Within r2SCAN+rVV10, cubic copper(I) nitride is found to have a heat of formation of 0.25 eV per atom. As measured, it has a formation enthalpy of 17.8 kcal/mol (298 K).
Within DFT-HSE06, tetragonal InNd₄SbS₉ [P4₃2₁2, No. 96] (single point on the r2SCAN geometry) (remark: 4f levels left out) is found to have a computed Eg of 3.07 eV. When InNd4SbS9 (tetragonal) is measured, the band gap is 2.12 eV.